Computed values

[optB88-vdW//rev-vdW-DF2] CH3OH(ads) → CH3(ads) + OH(ads) on Cl-covered Rh(211), initial Cl coverage 5.6 atoms nm⁻², lateral cell area: 1.07 nm² (remark: the same calculation in rev-vdW-DF2 missed its lab check on clean surfaces' barriers): E_a from the adsorbed reactant = 1.96 eV, reverse activation barrier from the separately adsorbed products = 1.72 eV, E_TS − E(gas-phase reactant) = 1.12 eV, TS energy shift, covered minus clean surface, gas-referenced = 0.64 eV
[r²SCAN+rVV10//rev-vdW-DF2] reaction AlH3(N(CH3)3)* → AlH2(N(CH3)3)* + H* on Al-terminated RuAl(100) precovered with 5.6 Cl per nm², lateral cell area: 1.07 nm² (remark: the same calculation in rev-vdW-DF2 missed its lab check on clean surfaces' barriers; the search may have missed a lower arrangement of the layer): E_a from the adsorbed reactant = 0.45 eV, TS energy shift, covered minus clean surface, gas-referenced = -1.76 eV